First-principles data

a 5-atom Nb cluster on Si(111), with one CH3 on each top Si atom, lowest form found, unreacted with the surface / DFT-PBEsol (remark: the same calculation in r2SCAN+rVV10 missed its lab check; an atom lies within the surface; may include a change of the surface itself; includes the cost of raising sunken adatoms to the surface; rests on an intact structure that is metastable against reacting with the surface; a cluster changed between flat and heaped in this method; the flat form isn't level) / cluster binding energy per atom vs. separated adatoms on the surface (positive = bound) 0.34 eV / detachment energy of one atom to an isolated adatom 1.76 eV